When bis(cyclopentadienyl)ruthenium adsorbed on a full inhibitor layer of bis(dimethylamino)dimethylsilane (bound by SiMe2(NMe2)2 + H* → SiC4H12N* + C2H7N; 2.1 per nm²) on amorphous SiO2 with 4.1 OH/nm² (1.45 nm² cell, gas at 10 Pa) is calculated with transition-state theory on ωB97M-V//r²SCAN+rVV10 (remark: not checked against measurements; one patch of a glass that a learned potential made; the slab has a lower form; with estimated vibrations), the log10 of the equilibrium fractional coverage by the intact molecule, ignoring reactions (250 °C) is -5.3.
We ran transition-state theory on optB88-vdW//r²SCAN+rVV10 on HfCl4 adsorbed on a full inhibitor layer of trimethoxy(propyl)silane (bound by Si(nPr)(OMe)3 + H* → SiC5H13O2* + CH4O; 2.3 per nm²), less one molecule per cell, on hydroxylated monoclinic ZrO2 (-111) surface with a bridging OH density of 4.5 nm⁻² (1.33 nm² cell, gas at 10 Pa) (remark: not checked against measurements; with estimated vibrations) and found that its log10 of the equilibrium fractional coverage by the intact molecule, ignoring reactions (250 °C) is 0.0.
When tricarbonyl(trimethylenemethane)ruthenium adsorbed on a full inhibitor layer of CF3COOH (bound by CF3COOH + NH2* → C2O2F3* + NH3; 3.4 per nm²) on amorphous Si3N4 with 4.3 NH2 and 4.3 NH per nm² (1.16 nm² cell, gas at 10 Pa) is calculated with transition-state theory on optB88-vdW//r²SCAN+rVV10 (remark: not checked against measurements; one patch of a glass that a learned potential made; the slab has a lower form; with estimated vibrations), the log10 of the equilibrium fractional coverage by the intact molecule, ignoring reactions (250 °C) is -7.3.
When MoO2Cl2 adsorbed on a full inhibitor layer of aniline (bound by aniline → C6H6N* + ½ H2; 4.5 per nm²), less one molecule per cell, on TiN(100) (clean surface) (1.78 nm² cell, gas at 10 Pa) is calculated with transition-state theory on rev-vdW-DF2//r²SCAN+rVV10 (remark: not checked against measurements; with estimated vibrations), the log10 of the equilibrium fractional coverage by the intact molecule, ignoring reactions (400 °C) is 0.0.
We ran transition-state theory on rev-vdW-DF2//r²SCAN+rVV10 on HfCl4 adsorbed on a full inhibitor layer of CF3COOH (bound by CF3COOH → C2O2F3* + ½ H2; 6.1 per nm²), less one molecule per cell, on bare Cu(111) (1.48 nm² cell, gas at 10 Pa) (remark: not checked against measurements; it binds more strongly between the inhibitors; rates may be too high at low temperature; with estimated vibrations) and found that its log10 of the equilibrium fractional coverage by the intact molecule, ignoring reactions (250 °C) is -8.8.
When MoCl5 adsorbed on a full inhibitor layer of trichloro(propyl)silane (bound by Si(nPr)Cl3 → SiC3H7* + 3 Cl*; 1.3 per nm²), less one molecule per cell, on bare tungsten(110) (1.48 nm² cell, gas at 10 Pa) is calculated with transition-state theory on rev-vdW-DF2//r²SCAN+rVV10 (remark: not checked against measurements; the inhibitors move aside, over an unknown barrier; with estimated vibrations), the log10 of the equilibrium fractional coverage by the intact molecule, ignoring reactions (400 °C) is 0.0.
We ran transition-state theory on HSE06-D3(BJ)//r²SCAN+rVV10 on HfCl4 adsorbed on a full inhibitor layer of bis(dimethylamino)dimethylsilane (bound by SiMe2(NMe2)2 + H* → SiC4H12N* + C2H7N; 1.4 per nm²) on native copper oxide modeled as Cu2O(100) with 5.6 bridging OH nm⁻² (1.43 nm² cell, gas at 10 Pa) (remark: not checked against measurements; with estimated vibrations) and found that its log10 of the equilibrium fractional coverage by the intact molecule, ignoring reactions (250 °C) is 0.0.
When MoO2Cl2 adsorbed on TiC(100) (clean surface) (1.21 nm² cell, gas at 10 Pa) is calculated with transition-state theory on optB88-vdW//r²SCAN+rVV10 (remark: not checked against measurements), the log10 of the equilibrium fractional coverage by the intact molecule, ignoring reactions (250 °C) is 0.0.